DFT results

At the r2SCAN meta-GGA level, Zn at the Sn position (Zn_{Sn}) (site 1 of 2) in CrPd₁₂Sn₃ intermetallic (#123) (site fraction 1/6) shows a lattice constant a of 3.974 Å, a lattice constant c of 15.73 Å, a mean distance from the doped site to its 12 nearest neighbours of 2.789 Å and a change in volume per atom of -1.210 %.
According to HISS, In₃NP₂ (#36) has a computed band gap of 0.47 eV.
At the HSE06 hybrid DFT level, a neutral Mn-on-Pd antisite defect (Mn_{Pd}) (site 1 of 4) in Sc₂MnPd₉ intermetallic (#123) (24-atom host supercell) shows a density of states within about 0.4 eV of the Fermi level of 0.334 states/eV per atom, a spin polarisation near the Fermi level of -4.43 %, a net spin moment of the cell of 14.54 μB and a largest spin moment on one atom of 4.461 μB.
According to MACE-MPA-0 (machine-learned potential), Ti₂VNb₂Cr₂ intermetallic (#12) has a volume of 15.3 Å³/atom.
At the r2SCAN meta-GGA level, CoPd₇Pt intermetallic (#44) shows a computed band gap of 0.00 eV.
According to HSE06 hybrid DFT, a (100)-oriented surface of Pb₄SnSSe₄ (#87) (9.5 Å thin film) has a computed smallest direct gap of 1.430 eV.
According to DFT (PBEsol), the (110) surface of CaHe2ZrF6 (Fm-3m) (6.0 Å film) has an ionization energy of 9.08 eV.
According to r2SCAN+D3(BJ)-ATM, a neutral F vacancy (4-fold site) in CaF2 (P-62m) (54-atom cell) has a net spin moment of the cell of 1 μB and a largest spin moment on one atom of 0.057 μB.
At the vdW-DF3-opt2 level, enargite-type Cu₃SbS₄ shows a density of states within about 0.4 eV of the Fermi level of 0.276 states/eV per atom.
At the HSE06 hybrid DFT level, Pd₅Au₆ intermetallic (#12) shows a density of states within about 0.4 eV of the Fermi level of 0.400 states/eV per atom.
At the DFT-LDA level, a (010)-oriented surface of AgInTe₂ (silver indium telluride) (#33) (13.6 Å thin film) shows an ionization energy of 5.22 eV.
At the HSE06 hybrid DFT level, the (010) surface of Nb2WTiO8 (Cmmm) (6.9 Å film) (remark: doubtful) shows a work function of 3.99 eV.
When bulk NbRh (L1_0, P4/mmm) is measured, the band gap is 0 eV (a metal, no gap). At the HSE06 hybrid DFT level, a (001)-oriented surface of NbRh intermetallic (#10) (18.0 Å thin film) shows a computed band gap of 0.00 eV.
At the DFT (PBEsol) level, Li3Ca2Sc3 (Amm2) shows a mean distance from Li to its 8 nearest neighbours of 3.193 Å.
At the r2SCAN meta-GGA level, a (101̄0)-oriented surface of TiNb₂C (titanium niobium carbide) (#194) (10.6 Å thin film) shows a density of states within about 0.2 eV of the Fermi level of 1.060 states/eV per atom.
At the DFT-LDA level, Sr5Al6 (P-6m2) shows a density of states within about 0.4 eV of the Fermi level of 0.611 states/eV per atom.